DFT results

compound  symmetry  theory  remark  net magnetic moment [μB/atom]
Tl2Pb2O3  R-3m  vdW-DF3-opt2  -  0.00
K2Sc3Zr6O6N6  Cm  DFT-r2SCAN  -  0.00
Mg3Zn7F20  P2/m  DFT-r2SCAN  -  0.00
wurtzstannite Cu2ZnGeS4  -  DFT-HSE06  -  0.00
La3O4(NO3)  Cmmm  DFT-r2SCAN  -  0.00
CuIn11W12O48  P1  DFT-HSE06  the magnetic order is undecided  0.00
ZnGa4As4S  R3m  DFT-HSE06  -  0.00
Nd2ThPt2  R-3  DFT-r2SCAN  4f moments left out  0.00
tetragonal MgF2  -  DFT-r2SCAN  -  0.00
Tb6YTe8  Fm-3m  r2SCAN+rVV10  4f moments left out  0.00
CaCeSc4Nb6O24  P-1  DFT-r2SCAN  -  0.00
La2O2(CN2)  Cmce  DFT-r2SCAN  -  0.00
Pa3Co3Sb4  I-43d  DFT-r2SCAN  -  0.00
KNbTe2  Cm  r2SCAN+rVV10  -  0.00
TiCoGa4Ge  P4/mmm  DFT-r2SCAN  -  0.00
CuIn2AsSe2  I-4m2  r2SCAN+rVV10  -  0.00